isolated Ge atom on Ru(0001) precovered with 1 ML of fcc-site H
functional: transition-state theory on r2SCAN+rVV10
remark: this method missed its lab check on barriers; the prefactor is assumed, and may be tenfold off
hopping rate per path in the easiest direction at 25 °C: 0.0063 s⁻¹
hopping rate per path in the easiest direction at 100 °C: 8.1 s⁻¹
hopping rate per path in the easiest direction at 250 °C: 31000 s⁻¹
hopping rate per path in the easiest direction at 400 °C: 3.2e+06 s⁻¹

single Ru adatom on one pseudomorphic layer of Cu grown on Pt(111)
functional: transition-state theory on r2SCAN+rVV10
remark: not checked against measurements; the search for paths was incomplete; the adatom is metastable, as it's lower once it enters or rearranges the surface; it's partly embedded in the top layer; functionals disagree on its spin; the added element's arrangement is assumed
hopping rate per path in the easiest direction at 25 °C: 4.6e+09 s⁻¹
hopping rate per path in the easiest direction at 100 °C: 1.8e+10 s⁻¹
hopping rate per path in the easiest direction at 250 °C: 8.2e+10 s⁻¹

single V adatom on the Ir(100) surface
functional: transition-state theory on r2SCAN+rVV10
remark: this method missed its lab check on barriers
hopping rate per path in the easiest direction at 25 °C: 5.3e-06 s⁻¹
hopping rate per path in the easiest direction at 100 °C: 0.022 s⁻¹
hopping rate per path in the easiest direction at 250 °C: 300 s⁻¹
hopping rate per path in the easiest direction at 400 °C: 58000 s⁻¹

a single Rh adatom on Rh(111) with a quarter monolayer of I
functional: transition-state theory on PBEsol
remark: not checked against measurements; the added element's arrangement is assumed; the prefactor is assumed, and may be tenfold off
hopping rate per path in the easiest direction at 25 °C: 5e+08 s⁻¹
hopping rate per path in the easiest direction at 100 °C: 4.2e+09 s⁻¹
hopping rate per path in the easiest direction at 250 °C: 5.1e+10 s⁻¹
hopping rate per path in the easiest direction at 400 °C: 2.2e+11 s⁻¹

Sn/W(211) (single adatom)
functional: transition-state theory on r2SCAN+rVV10 with PBEsol's prefactor
remark: this method missed its lab check on barriers; the program warned about an electronic state; the slab's magnetism may be an artefact
hopping rate per path in the easiest direction at 25 °C: 590000 s⁻¹
hopping rate per path in the easiest direction at 100 °C: 1.2e+07 s⁻¹
hopping rate per path in the easiest direction at 250 °C: 3.6e+08 s⁻¹
hopping rate per path in the easiest direction at 400 °C: 2.4e+09 s⁻¹

a single Cu adatom on Ag(110)
functional: transition-state theory on RPBE with r2SCAN+rVV10's prefactor
remark: the same calculation in r2SCAN+rVV10 missed its lab check on barriers
hopping rate per path in the easiest direction at 25 °C: 2.9e+08 s⁻¹
hopping rate per path in the easiest direction at 100 °C: 1.7e+09 s⁻¹
hopping rate per path in the easiest direction at 250 °C: 1.4e+10 s⁻¹
hopping rate per path in the easiest direction at 400 °C: 4.2e+10 s⁻¹

a single Ag adatom on Si(111), with one Cl on each top Si atom
functional: transition-state theory on PBEsol with r2SCAN+rVV10's prefactor
remark: the same calculation in r2SCAN+rVV10 missed its lab check on barriers; only a scale, as the barrier is under 3 kT
hopping rate per path in the easiest direction at 250 °C: 9.4e+10 s⁻¹
hopping rate per path in the easiest direction at 400 °C: 1.8e+11 s⁻¹